TeO$_{2}$ (101) deposited on LaOBr (001); r²SCAN+rVV10 with HSE06 band edges; valence band offset (film relative to the substrate) 0.607 eV; conduction band offset (film relative to the substrate) -0.292 eV
Pnma Sr2Sn(100) on Pbca HfO2(010); r²SCAN+rVV10 with HSE06 band edges; valence band offset (film relative to the substrate) 5.43 eV; conduction band offset (film relative to the substrate) -0.0511 eV
cubic LaAlO$_{3}$ (110) deposited on PtO$_{2}$ (010), fit 2; r²SCAN+rVV10 with HSE06 band edges; valence band offset (film relative to the substrate) -1.40 eV; conduction band offset (film relative to the substrate) 1.35 eV
RbLaO$_{2}$ (10$\bar{1}$4) deposited on hexagonal GaN (11$\bar{2}$0); r²SCAN+rVV10 with HSE06 band edges; valence band offset (film relative to the substrate) -1.07 eV; conduction band offset (film relative to the substrate) 0.474 eV
R3m KNO3(11-20) on P63mc PbI2(0001); r²SCAN+rVV10 with HSE06 band edges; valence band offset (film relative to the substrate) -1.25 eV; conduction band offset (film relative to the substrate) 1.60 eV
RbI (100) deposited on ZnO (10$\bar{1}$0); r²SCAN+rVV10 with HSE06 band edges; valence band offset (film relative to the substrate) -0.293 eV; conduction band offset (film relative to the substrate) 1.79 eV
P3121 BeF2(01-11) on Fm-3m RbH(100), fit 2; r²SCAN+rVV10 with HSE06 band edges; valence band offset (film relative to the substrate) -6.21 eV; conduction band offset (film relative to the substrate) 0.951 eV
AlSb (110) deposited on RbSmSe$_{2}$ (10$\bar{1}$4); r²SCAN+rVV10 with HSE06 band edges (remark: 4f levels left out); valence band offset (film relative to the substrate) 1.17 eV; conduction band offset (film relative to the substrate) 0.214 eV